Lu6BeI12 [R-3, no. 148] by DFT-HSE06 => wavenumber of the most intense infrared band calculated with HSE06 499 cm⁻¹, HSE06 integrated intensity of the strongest infrared band 2859 km/mol per formula unit, HSE06 total integrated infrared absorption intensity per unit volume 7.71 km/mol per Å³, fraction of the total IR intensity in the strongest line (HSE06) 51 %, highest Γ-point phonon frequency without LO–TO splitting (HSE06) 516 cm⁻¹
SiSeS [Pna21] by HSE06+D3 => wavenumber of the most intense infrared band calculated with HSE06 467 cm⁻¹, HSE06 integrated intensity of the strongest infrared band 616 km/mol per formula unit, HSE06 total integrated infrared absorption intensity per unit volume 13.81 km/mol per Å³, fraction of the total IR intensity in the strongest line (HSE06) 60 %, highest Γ-point phonon frequency without LO–TO splitting (HSE06) 618 cm⁻¹